At the DFT-HSE06 level, Y3Lu5O12 in I212121, No. 24 shows a high-frequency dielectric constant of 3.59, an optical refractive index of 1.90, a birefringence Δn of 0.002, a R (below Eg) of 0.096 and an electronic polarizability αe of 31.6 Å³ per formula unit.